{"formula": "interstitial H near the interface of amorphous SiO2 on amorphous InGaZnO4 (model 2)", "case": "0.6 Å into the amorphous InGaZnO4 from interface 1, bonded to 1 O at charge +1, bonded to 1 In + 1 Zn at charge -1", "xc": "HISS", "remark": "one site in one model; shallow levels aren't counted; includes a wider rearrangement of the stack", "thermodynamically stable charge state for all Fermi levels in the gap of amorphous InGaZnO4 [e]": 1}
{"formula": "C-on-O substitutional defect near the amorphous Al2O3/amorphous InGaZnO4 heterointerface", "case": "d_int = 1.2 Å (in a-InGaZnO4, from interface #1)", "xc": "DFT-HSE06", "remark": "one site in one model; shallow levels aren't counted; includes a wider rearrangement of the stack", "thermodynamically stable charge state for all Fermi levels in the gap of amorphous InGaZnO4 [e]": 4}